CsCl-type ClRb(110) surface, 11.0 Å film | PBE+D3(BJ) | E_vac − E_VBM 5.47 eV
hexagonal O3W(11-20) surface in P6/mmm, no. 191, 12.3 Å film | GGA-PBE | E_vac − E_VBM 6.97 eV
diamond-cubic Ge in Fd-3m, (001) surface, 18.7 Å film, hydrogen-capped | GGA-PBEsol | E_vac − E_VBM 4.42 eV
AsGa3Sb2(100) surface in I-4m2, no. 119, 8.5 Å film | HSE03 | E_vac − E_VBM 4.85 eV